{"formula": "reaction RhCp(CO)2* → Rh(CO)2* + (Cp)* on Rh(111) precovered with 5.7 NH per nm²", "case": "cell cross-section 1.57 nm^2", "xc": "harmonic transition-state theory on optB88-vdW//rev-vdW-DF2", "remark": "the same calculation in rev-vdW-DF2 missed its lab check on clean surfaces' barriers; the barrier may be too high, as the path starts above the reactants' lowest state; DFT didn't follow the whole path; may be too fast, as any rise to the separated fragments isn't counted", "log10 of the rate constant of the forward reaction in s⁻¹ at 200 °C": 2.6, "log10 of the rate constant of the forward reaction in s⁻¹ at 300 °C": 4.4, "log10 of the rate constant of the forward reaction in s⁻¹ at 400 °C": 5.7, "log10 of the reactive sticking coefficient at 300 °C, neglecting site blocking by the layer": 0.0}
{"formula": "reaction WH2Cp2* → WHCp2* + H* on W(110)", "xc": "harmonic transition-state theory on RPBE//rev-vdW-DF2", "remark": "the barrier may be far too high, as the path may not begin at the reactant's lowest pose; it probably has a faster way to split", "log10 of the rate constant of the forward reaction in s⁻¹ at 200 °C": 9.1, "log10 of the rate constant of the forward reaction in s⁻¹ at 300 °C": 9.8, "log10 of the rate constant of the forward reaction in s⁻¹ at 400 °C": 10.4, "300 °C reverse rate constant per site at unit coverages, log10(k/s⁻¹)": 7.0, "log10 of the reactive uptake coefficient per gas-surface collision at T = 300 °C": 0.0}
{"formula": "surface reaction SiBr(CH3)3_ads → Si(CH3)3_ads + Br_ads on single-crystal Mo(110)", "xc": "harmonic transition-state theory on optB88-vdW//rev-vdW-DF2", "remark": "the same calculation in rev-vdW-DF2 missed its lab check on barriers", "log10 of the rate constant of the forward reaction in s⁻¹ at 200 °C": 9.3, "log10 of the rate constant of the forward reaction in s⁻¹ at 300 °C": 9.8, "log10 of the rate constant of the forward reaction in s⁻¹ at 400 °C": 10.2, "300 °C reverse rate constant per site at unit coverages, log10(k/s⁻¹)": -3.0, "log10 of the reactive uptake coefficient per gas-surface collision at T = 300 °C": 0.0}
{"formula": "surface reaction CH3NCH2_ads → CH3NCH_ads + H_ads on single-crystal Ir(111)", "xc": "harmonic transition-state theory on optB88-vdW//rev-vdW-DF2", "remark": "the same calculation in rev-vdW-DF2 missed its lab check on barriers", "log10 of the rate constant of the forward reaction in s⁻¹ at 200 °C": 7.5, "log10 of the rate constant of the forward reaction in s⁻¹ at 300 °C": 8.6, "log10 of the rate constant of the forward reaction in s⁻¹ at 400 °C": 9.4, "300 °C reverse rate constant per site at unit coverages, log10(k/s⁻¹)": 4.4, "log10 of the reactive uptake coefficient per gas-surface collision at T = 300 °C": 0.0}
{"formula": "surface reaction CHCNH2_ads → CCNH2_ads + H_ads on single-crystal Co(0001)", "xc": "harmonic transition-state theory on optB88-vdW//rev-vdW-DF2", "remark": "the same calculation in rev-vdW-DF2 missed its lab check on barriers", "log10 of the rate constant of the forward reaction in s⁻¹ at 200 °C": 4.8, "log10 of the rate constant of the forward reaction in s⁻¹ at 300 °C": 6.3, "log10 of the rate constant of the forward reaction in s⁻¹ at 400 °C": 7.4, "300 °C reverse rate constant per site at unit coverages, log10(k/s⁻¹)": 7.8, "log10 of the reactive uptake coefficient per gas-surface collision at T = 300 °C": 0.0}
{"formula": "reaction Ti(N(CH3)2)3(Cp)* + H* → Ti(N(CH3)2)3* + CpH* on Al-terminated Al3Ti(110)", "xc": "harmonic transition-state theory on rev-vdW-DF2", "remark": "this method missed its lab check on barriers; only an estimate, as no saddle converged", "log10 of the forward rate constant in s⁻¹ at 200 °C, per site at unit coverages": -6.0, "log10 of the forward rate constant in s⁻¹ at 300 °C, per site at unit coverages": -2.7, "log10 of the forward rate constant in s⁻¹ at 400 °C, per site at unit coverages": -0.4, "300 °C reverse rate constant per site at unit coverages, log10(k/s⁻¹)": -8.9}
{"formula": "reaction Ru(C2H5)Cp(CO)* → RuCp(CO)* + C2H5* on Ru(0001)", "xc": "harmonic transition-state theory on r2SCAN+rVV10//rev-vdW-DF2", "remark": "the same calculation in rev-vdW-DF2 missed its lab check on barriers", "log10 of the rate constant of the forward reaction in s⁻¹ at 200 °C": 9.9, "log10 of the rate constant of the forward reaction in s⁻¹ at 300 °C": 10.5, "log10 of the rate constant of the forward reaction in s⁻¹ at 400 °C": 10.9, "300 °C reverse rate constant per site at unit coverages, log10(k/s⁻¹)": 3.7}
{"formula": "reaction Al(dmap)Cl* → Al(dmap)* + Cl* on Al/Ni-terminated NiAl(110)", "case": "dmap: 1-dimethylamino-2-propoxide", "xc": "harmonic transition-state theory on RPBE//rev-vdW-DF2", "log10 of the rate constant of the forward reaction in s⁻¹ at 200 °C": 5.8, "log10 of the rate constant of the forward reaction in s⁻¹ at 300 °C": 7.0, "log10 of the rate constant of the forward reaction in s⁻¹ at 400 °C": 7.9}
{"formula": "reaction Hf(N(CH3)2)(NH2)* → Hf(HN(CH3)2)(NH)* on Hf/N-terminated HfN(100)", "xc": "harmonic transition-state theory on rev-vdW-DF2", "remark": "this method missed its lab check on barriers; the program warned about an electronic state", "log10 of the rate constant of the forward reaction in s⁻¹ at 200 °C": -7.1, "log10 of the rate constant of the forward reaction in s⁻¹ at 300 °C": -3.4, "log10 of the rate constant of the forward reaction in s⁻¹ at 400 °C": -0.8, "log10 k_r (s⁻¹) for the reverse reaction at 300 °C": 5.7}
{"formula": "reaction cyclo[CCCCHCH]* → CCHCHCC* on Sc/Si-terminated ScSi(010) (axes c < a < b)", "xc": "harmonic transition-state theory on rev-vdW-DF2", "remark": "this method missed its lab check on barriers", "log10 of the rate constant of the forward reaction in s⁻¹ at 200 °C": 2.5, "log10 of the rate constant of the forward reaction in s⁻¹ at 300 °C": 4.4, "log10 of the rate constant of the forward reaction in s⁻¹ at 400 °C": 5.7, "log10 k_r (s⁻¹) for the reverse reaction at 300 °C": 10.7}
{"formula": "elementary step CHNH* + * → CH* + NH* on Si-terminated TaSi2(10-12)", "xc": "harmonic transition-state theory on optB88-vdW//rev-vdW-DF2", "remark": "the same calculation in rev-vdW-DF2 missed its lab check on barriers", "log10 of the rate constant of the forward reaction in s⁻¹ at 200 °C": 8.5, "log10 of the rate constant of the forward reaction in s⁻¹ at 300 °C": 9.3, "log10 of the rate constant of the forward reaction in s⁻¹ at 400 °C": 9.9}
{"formula": "the reaction CH3CH(CH3)N* → CH3C(CH3)N* + H* on Al-terminated θ-CuAl2(001)", "xc": "harmonic transition-state theory on RPBE//rev-vdW-DF2", "log10 of the rate constant of the forward reaction in s⁻¹ at 200 °C": 2.9, "log10 of the rate constant of the forward reaction in s⁻¹ at 300 °C": 4.6, "log10 of the rate constant of the forward reaction in s⁻¹ at 400 °C": 5.9, "300 °C reverse rate constant per site at unit coverages, log10(k/s⁻¹)": 11.7}